An As_O center in IGZO [R3m] (ordered model, (1 Ga + 3 Zn)-coordinated O site, charge -1, no free-carrier scattering, 1e20 defects/cm³) was studied in r2SCAN + T-matrix and Boltzmann transport (remark: this method missed its lab check on dopants that give free carriers; the defect's scattering is probably a little low; the change in the bonds probably reaches beyond the atoms calculated; the real, disordered material conducts heat much less well), where its κL (⊥ c, 300 K) equals 18.8 W/mK and its lattice thermal conductivity along the c axis at 300 K equals 13.7 W/mK.

Within HSE06 (partly with r2SCAN force constants) + T-matrix and Boltzmann transport, a Ce_Ga center in β-gallia (octahedral Ga site, charge +1, no free-carrier scattering, 1e20 defects/cm³, averaged over directions) (remark: the same calculation in r2SCAN missed its lab check on dopants that give free carriers; the defect's scattering is probably a little low) is found to have a lattice thermal conductivity κL at 300 K including only the force-constant perturbation of the defect of 12.8 W/mK.